GW (G0W0 from LDA) run on zinc-blende SiC, under uniaxial strain of -0.5% in the [001] direction finished: calculated bandgap = 2.19 eV; vs experiment: unstrained SiC (3C, F-43m): band gap 2.4 eV (indirect, low temperature)
DFT (LDA) run on Mn₃Si (Pm3̄m), fixed Ni₃Si cell (remark: doubtful) finished: mean Fermi velocity ⟨vF⟩ = 2.388 10⁵ m/s
DFT (r2SCAN) run on TaRuCN (P6̄) finished: enthalpy of formation = 0.01 eV/atom
DFT (LDA) run on ordered Mg₀.₅Zn₀.₅F₂ (Cmmm), under uniaxial strain of +1.6% in the [010] direction finished: strain energy Es = 1.357 meV atom⁻¹, tension-positive uniaxial stress = 2.906 GPa
DFT (r2SCAN) run on Ta₅NbC₃ (Cm), biaxially strained by -3% in the (100) plane, cell otherwise fixed finished: density of states within about 0.2 eV of the Fermi energy = 0.220 states/eV per atom, strain energy Es = 54.50 meV atom⁻¹, direction-averaged in-plane stress σip (positive for tension) = -22.75 GPa
revTPSS run on Sn₃PbGe₄Si₄ (Cm), under uniaxial strain of -1% in the [010] direction finished: density of states within about 0.4 eV of the Fermi energy = 0.068 states/eV per atom
RPBE run on BaSr₂P₂O₈ (R3̄m) finished: me* = 0.43 m0
DFT (PBE) run on Hf2ZrTiO8 (C222) (remark: doubtful) finished: me* = 0.94 m0
rVV10 run on WMoO6, sheet, -1% biaxial strain in its plane (remark: doubtful) finished: ionisation energy = 8.85 eV
HSE03 run on TaCr₂MoCN₃ (P3m1) finished: calculated bandgap = 0.00 eV
revPBE run on AlInB₂Sb₄ (P4̄m2) finished: density of states within about 0.4 eV of the Fermi energy = 0.102 states/eV per atom
PET-OMat-S (machine-learned potential) run on Heusler MnFe₂Al (Fm3̄m) (remark: not the ground state) finished: atomic volume = 11.5 Å^3/atom
PET-MAD-S 1.6 (machine-learned potential) run on ZrTaSi₄ (F222), under uniaxial strain of +2% in the [001] direction finished: strain energy Es = 5.071 meV atom⁻¹, tension-positive uniaxial stress = 5.274 GPa
DFT (r2SCAN) run on Pt₃Ni₄Ge₃Si (P3m1) finished: density of states within about 0.4 eV of the Fermi energy = 0.414 states/eV per atom
PET-MAD-S 1.6 (machine-learned potential) run on Sr₂PtPd₃As₄ (Cm), +1.2% (001) biaxial strain finished: atomic volume = 20.4 Å^3/atom
DFT (LDA) run on NbTi3C4 (R-3m), +2% biaxial strain in the (0001) plane finished: atomic volume = 10.3 Å^3/atom
SevenNet-l3i5 (machine-learned potential) run on Ge₂BiSbTe₅ (P1), P1-ordered, unlike-pair fraction 67% finished: Voigt–Reuss–Hill shear modulus = 11.72 GPa, aggregate Young's modulus Y (VRH) = 29.97 GPa, frequency of the highest optical mode at Γ in the computed cell = 163.6 cm⁻¹, ΔE vs. Cm order = 1.370 meV atom⁻¹
DFT (r2SCAN) run on HfTiO4 (Cm), +1% biaxial strain in the (010) plane finished: lattice constant a = 12.86 Å, b lattice parameter = 3.833 Å, c-axis length = 6.814 Å, theoretical density = 6.007 g/cm^3, average nearest-neighbor distance = 1.910 Å, minimum first-shell coordination distance d_min of O = 1.744 Å; vs experiment: unstrained HfTiO4 (Pbcn): density 7.21 g/cm³
optB88-vdW run on Zr₃Si₅C₄Ge₄ (P3m1), external pressure of 5 GPa finished: density of states within about 0.4 eV of the Fermi energy = 0.241 states/eV per atom
optB88-vdW run on TiS₂ (P3̄m1), fixed SnS₂ cell finished: elastic tensor component C44 = 10.03 GPa, Poisson's ratio (Voigt–Reuss–Hill average) = 0.047
EAM (force field) run on MoFePt2 (Pmmm) finished: Voigt–Reuss–Hill shear modulus = 58.75 GPa, aggregate Young's modulus Y (VRH) = 161.7 GPa, Poisson's ratio (Voigt–Reuss–Hill average) = 0.376, polycrystalline P-wave velocity = 4.337 km s⁻¹, transverse sound velocity vt of the polycrystalline aggregate = 1.930 km s⁻¹, Debye temperature from elastic wave velocities = 267.4 K
PET-OMat-S (machine-learned potential) run on ordered Cd₁.₅Zn₁.₅As₂ (P4̄2m) (remark: without LO-TO splitting) finished: highest Γ-point phonon frequency = 171 cm⁻¹
DFT (r2SCAN) run on Pb₂TiMnO₆ (P4/mmm) finished: net magnetic moment μ = 0.30 Bohr magnetons per atom
DFT (r2SCAN) run on ThOs₂Si₂ (I4/mmm), under uniaxial strain of +3% in the [001] direction finished: atomic volume = 17.7 Å^3/atom